First-principles data

With DFT (PBEsol), we obtain for a (110)-oriented surface of Ca3 Fe1 N3 in Cmcm, no. 63 (12.8 Å thick film) a vacuum work function of 2.57 eV.

With DFT (r2SCAN), we obtain for a (010)-oriented surface of Al2 Cu4 Ni1 in Cm, no. 8 (7.1 Å thick film) a vacuum work function of 4.60 eV.

With PBEsol+D3(BJ), we obtain for the (110) surface of In2PAs in P4/mmm (8.3 Å film) a vacuum work function of 4.79 eV.

Calculations on a slab model of the (101) surface of Cl2 Co2 O4 Sr3 (around 8 angstroms thick, outermost cobalt swapped out for nickel) with hybrid DFT (HSE06) (remark: doubtful: the run may have ended in a false, metastable or unconverged electronic or spin state) yield a vacuum work function of 3.91 eV.

With vdW-DF-cx, we obtain for the (110) surface of VRuIrGa in F-43m (4.2 Å film) a vacuum work function of 4.64 eV.

Calculations on a two-dimensional (2D) nanosheet of Mo2 Se1 Te3 in Pm, no. 6 (2 layers thick) with r²SCAN+D3(BJ) (remark: doubtful) yield a vacuum work function of 4.51 eV.

With DFT (r2SCAN), we obtain for a (10-10)-oriented surface of Al1 Hf1 Ni1 in P-62m, no. 189 (17.7 Å thick film) a vacuum work function of 3.95 eV.

Calculations on a (001)-oriented surface of Ba1 Cr1 S2 in P4/nmm, no. 129 (9.0 Å thick film) with DFT (PBEsol) yield a vacuum work function of 3.06 eV.

With DFT (LDA), we obtain for a slab model of the (110) surface of Cu1 Ti1 Zr2 (thickness ≈ 11 Å) a vacuum work function of 4.06 eV.

Calculations on the (100) surface of Ru6Pt in C2/m (13.3 Å film) with DFT (PBEsol) yield a vacuum work function of 4.78 eV.

Calculations on a (110) film of Ca4Al2N (about 8 Å thick (on the ordered crystal's own axes), with Mg for the outermost Ca) with DFT (r2SCAN) yield a vacuum work function of 3.39 eV.

Calculations on the (0001) surface of Sc2Ni6Si in P-3m1 (21.2 Å film) with hybrid DFT (HSE06) yield a vacuum work function of 4.41 eV.